Calculated properties

Q: What does rev-vdW-DF2 give for Ti(cyclo[CCHCHCHCHCH])(C6H6) adsorbed on Si-terminated C49-TiSi2(021) (axes a < c < b)?
A: The shortest bond from adsorbate Ti to surface Si is 2.48 Å, the shortest bond from adsorbate Ti to surface Ti is 2.87 Å, the shortest bond from adsorbate C to surface Si is 2.12 Å, the shortest bond from adsorbate C to surface Ti is 2.41 Å, the longest Ti-C bond length within the adsorbate is 2.43 Å and the longest C-C bond length within the adsorbate is 1.45 Å.